DFT results

According to WC, triclinic Cu4TeSeS2 (No. 1) (remark: doubtful: it includes the strain energy of another functional's geometry) has a ΔE_mix vs. Cmc21 Cu2TeS and Cmc21 Cu2SeS of 0.285 meV per atom. According to N12, Fe on the Co site (site 2 of 3) in tetragonal Co5Al4Ge (No. 123) (on 1 of 20 sublattice sites) (remark: doubtful: it includes the strain energy of another functional's geometry) has a substitution energy of 0.26 eV. According to BEEF-vdW, tetragonal NiAuIn4 (No. 123) has an electronic DOS in a window of about ±0.2 eV centered on the Fermi energy of 0.368 states/eV per atom. According to mBJ, Bi2TaNbO8 (P2) has a median of the optical transition energies of 7.283 eV. According to MACE-MPA-0 (machine-learned potential), MnAu4Ag (P4/mmm) (remark: not the ground state) has a bulk modulus K of 110 GPa. According to HISS, a (110)-oriented film of SrMnZrN3 (with a thickness of about 9 Å, orientation given in the ordered crystal's own axes) (remark: doubtful: this k-mesh is coarse for a metal) has an ionization energy of 3.77 eV. At the MACE-MPA-0 (machine-learned potential) level, Nb4B2SnAs (P-6m2) shows a lowest zone-center optical phonon frequency (negative if imaginary) of 89.16 cm^-1. According to HSE06, a neutral In-on-Mg antisite (next to 2 In and 10 Mg) in Mg7In (C2/m) (32-atom cell, Mg-rich) (remark: doubtful: it includes the strain energy of another functional's geometry) has a defect formation energy of 0.10 eV. According to PBEsol, the (100) surface of tetragonal Cs2CuAuCl6 (No. 139) (film 7.1 angstroms in thickness) has an EA of 4.98 eV. According to r2SCAN+rVV10+SOC, the (110) surface of tetragonal Zr5Zn (No. 123) (film 8.9 angstroms in thickness) has an electronic DOS in a window of about ±0.2 eV centered on the Fermi energy of 1.463 states/eV per atom. At the PBEsol level, the (11-20) surface of rhombohedral GdZnPO (No. 166) (film 9.7 angstroms in thickness) shows an average distance from each atom to its closest neighbor of 2.278 Å, a z_max − z_min of the slab's atomic positions of 8.186 Å and a closest atom–atom distance of 2.171 Å. At the r2SCAN level, W on the Mg site (site 1 of 2) in orthorhombic Mg3V2O8 (No. 64) (on 1 of 6 sublattice sites) shows a calculated largest energy gap near the Fermi level of 2.174 eV and a calculated occupied-unoccupied gap of 0.000 eV. As measured, undoped Mg3V2O8 (Cmce) has an optical gap of 3.85 eV (fundamental absorption boundary, optical absorption). At the PBEsol level, C on the Si site (site 5 of 7) in trigonal Sn4Ge5Si7 (No. 156) (on 1 of 21 sublattice sites) (remark: doubtful) shows a substitution energy of 2.62 eV. At the LDA level, hexagonal ZrTiB4 (No. 191) (remark: doubtful: it includes the strain energy of another functional's geometry) shows a formation energy from the elements of -1.10 eV/atom. According to r2SCAN, orthorhombic Sn3Si7 (No. 44) has a lattice parameter a of 4.051 Å, a lattice constant b of 4.087 Å and a lattice constant c of 29.09 Å. According to WC, the (101) surface of γ-ZrH (P42/mmc) (5.4 Å film) has a calculated band gap E_g of 0.00 eV. At the PBEsol level, the (10-10) surface of trigonal Li2TeF6 (No. 162) (film 13.1 angstroms in thickness) shows an EA of 2.25 eV. According to PBEsol, monoclinic Rb2TeBrCl3I2 (No. 8) has a m_h* (harmonic average over directions) of 1.140 m0, a VRH shear modulus G of 4.66 GPa, an isotropic Young's modulus in the Voigt–Reuss–Hill (VRH) scheme of 12.11 GPa, a max. Γ phonon freq. (computed cell) of 251.2 cm^-1, a ΔE_mix vs. I4/m Rb2TeBr4I2 and I4/m Rb2TeCl4I2 of 1.366 meV per atom and a Poisson's ratio (Hill) of 0.300. At the HSE06 level, a (100)-oriented film of Hf2Te (roughly 8 Å in thickness, outermost Hf sites occupied by Ti) shows a net magnetization of 0.52 Bohr magnetons per atom. According to HSE06, Fe on the Cd site in alpha-CdP2 (on 1 of 8 sublattice sites) has a substitution energy of 0.26 eV. At the HSE06 level, the (010) surface of monoclinic Y2IrNi (No. 11) (film 8.1 angstroms in thickness) shows a calculated band gap E_g of 0.00 eV. At the PBEsol level, a neutral Cu vacancy in a sheet of Cu2CrS4 (cell size N_atoms = 28) shows a calculated occupied-unoccupied gap of 0.000 eV. At the HSE06 level, Ni on the Fe site (next to 8 Fe) in monoclinic Fe5Al (No. 12) (on 1 of 20 sublattice sites) (remark: doubtful: it includes the strain energy of another functional's geometry) shows a substitution energy of -0.12 eV. At the r2SCAN level, P on the O site in cubic Ca6Mg2O (No. 225) (on 1 of 4 sublattice sites) shows a lattice parameter a of 10.40 Å, a ⟨d⟩ from the doped site to its 6 NNs of 2.729 Å and a lattice volume change on a per-atom basis of 4.606 %.